DFT results

[RPBE] S_Si substitutional defect at the (101) twin boundary of MnP-type NiSi, number of solute atoms per unit GB area = 0.99 nm⁻² (remark: not checked against measurements; a lower structure may exist): E_seg at the most stable site vs. the same site type in bulk NiSi (negative if bound) = -0.25 eV